{"compound": "ordered Mg0.5Hg0.5S", "system": "(010)-oriented film, thickness: approx. 9 Å, indexing: ordered cell, substitution: Cd for outermost Hg", "method": "PBEsol", "average nearest-neighbor distance [Å]": 2.434, "vertical height h between the lowest and highest atoms [Å]": 7.922, "distance from a substituted site to the nearest host atom in the film [Å]": 2.369}
{"compound": "NbCrS5", "space_group": "P21/m", "system": "sheet, 1 layer", "method": "r2SCAN+rVV10", "average nearest-neighbor distance [Å]": 2.287, "vertical height h between the lowest and highest atoms [Å]": 7.276, "unit-cell parameter a [Å]": 3.382, "length of lattice vector b [Å]": 9.836}
{"compound": "Ni2Cu3Al3", "space_group": "P-62m", "system": "(10-10) surface, 16.8 Å film", "method": "r2SCAN", "average nearest-neighbor distance [Å]": 2.451, "film thickness (nucleus to nucleus) [Å]": 15.51, "min. internuclear distance [Å]": 2.388}
{"compound": "Cs2Al2P2S", "space_group": "C2/m", "system": "(010) surface, 7.9 Å film", "method": "HSE06", "average nearest-neighbor distance [Å]": 2.636, "film thickness (nucleus to nucleus) [Å]": 6.890, "min. internuclear distance [Å]": 2.250}